First-principles data

## InSbPAs (Pmm2, #25), in the InGaPAs lattice
GGA-PBE results
mean density of states in a window of roughly ±0.2 eV centred on E$_{F}$: 0.483 states/eV per atom

## Cd$_{3}$In (Pm-3m, #221)
MACE-MPA-0 (machine-learned potential) results
volume: 24.1 Å^3/atom

## WCrB$_{8}$ (C2/m, #12), +2.4% (010) biaxial strain
PET-OMat-S (machine-learned potential) results
volume: 8.4 Å^3/atom

## ordered Hf$_{0.5}$Zr$_{0.5}$O$_{2}$ (Pmmn, #59)
vdW-DF2 results
computed min. direct gap: 4.237 eV